Simulation summary

compound & symmetry & system & method & shortest Zr–Zr distance [Å] & minimum Zr–Al nearest-neighbor distance [Å] & shortest Al–Al distance [Å] \\
\hline
zirconium trialuminide (Al$_{3}$Zr) & Pm$\bar{3}$m & Al randomly substituted for Zr, 5.8 defects per 100 lattice sites, i.e. 23% of the Zr sublattice & GGA-PBEsol & 3.95 & 2.81 & 2.76 \\